Task: estimate the r2SCAN+rVV10 result for K<sub>3</sub>P<sub>11</sub> (space group Pbcn, no. 60).
Answer: electron density-of-states effective mass 1.1 m₀, electron effective density of states (Nc) at room temperature 3.1e+19 cm^-3, gap to the next-higher conduction band 0.08 eV, m<sub>h</sub>* 6.6 m₀, hole density-of-states effective mass 8.5 m₀ and effective DOS N<sub>v</sub> (T = 300 K) 6.2e+20 cm^-3

Q: What does DFT-r2SCAN give for LaAgF<sub>4</sub> (space group P4/mmm, no. 123)?
A: The electron density-of-states effective mass is 0.57 m₀, the electron effective density of states (Nc) at room temperature is 1.1e+19 cm^-3, the gap to the next-higher conduction band is 1.54 eV, the m<sub>h</sub>* is 11 m₀, the hole density-of-states effective mass is 27 m₀ and the effective DOS N<sub>v</sub> (T = 300 K) is 3.5e+21 cm^-3.

Q: What does r2SCAN+U+rVV10 give for Cs<sub>2</sub>CaVBr<sub>6</sub> (space group R-3m, no. 166)?
A: The electron density-of-states effective mass is 8.3 m₀, the electron effective density of states (Nc) at room temperature is 6e+20 cm^-3, the separation between the lowest conduction band and the next one of the same spin is 0.00 eV, the m<sub>h</sub>* is 20 m₀, the hole density-of-states effective mass is 8.5 m₀ and the effective DOS N<sub>v</sub> (T = 300 K) is 6.2e+20 cm^-3.

Task: estimate the r2SCAN+U result for Ag2NiMnO4 (space group P2/m).
Answer: electron density-of-states effective mass 1.3 m₀, electron effective density of states (Nc) at room temperature 3.8e+19 cm^-3, separation between the lowest conduction band and the next one of the same spin 0.82 eV, m<sub>h</sub>* 1.4 m₀, hole density-of-states effective mass 1.9 m₀ and effective DOS N<sub>v</sub> (T = 300 K) 6.7e+19 cm^-3

Task: estimate the r2SCAN+rVV10 result for RbRuHCl<sub>6</sub> (space group P-1, no. 2).
Answer: electron density-of-states effective mass 8.7 m₀, electron effective density of states (Nc) at room temperature 6.4e+20 cm^-3, separation between the lowest conduction band and the next one of the same spin 0.15 eV, m<sub>h</sub>* 11 m₀, hole density-of-states effective mass 11 m₀ and effective DOS N<sub>v</sub> (T = 300 K) 9.1e+20 cm^-3

Task: estimate the r2SCAN+U result for CaMnB<sub>2</sub>O<sub>5</sub> (space group P2<sub>1</sub>/c, no. 14).
Answer: electron density-of-states effective mass 0.54 m₀, electron effective density of states (Nc) at room temperature 9.9e+18 cm^-3, separation between the lowest conduction band and the next one of the same spin 0.52 eV, m<sub>h</sub>* 7.1 m₀, hole density-of-states effective mass 7.2 m₀ and effective DOS N<sub>v</sub> (T = 300 K) 4.9e+20 cm^-3

Task: estimate the DFT-r2SCAN result for Na2Cu2B12O21 (space group C2/c).
Answer: electron density-of-states effective mass 19 m₀, electron effective density of states (Nc) at room temperature 2.1e+21 cm^-3, separation between the lowest conduction band and the next one of the same spin 0.00 eV, m<sub>h</sub>* 27 m₀, hole density-of-states effective mass 14 m₀ and effective DOS N<sub>v</sub> (T = 300 K) 1.3e+21 cm^-3

Task: estimate the r2SCAN+U result for ordered Na<sub>1.5</sub>Li<sub>1.5</sub>TiF<sub>6</sub> (space group P-1, no. 2).
Answer: electron density-of-states effective mass 15 m₀, electron effective density of states (Nc) at room temperature 1.5e+21 cm^-3, separation between the lowest conduction band and the next one of the same spin 0.00 eV, opposite-spin CB edge relative to the overall CB minimum 0.65 eV, hole density-of-states effective mass 25 m₀ and effective DOS N<sub>v</sub> (T = 300 K) 3.2e+21 cm^-3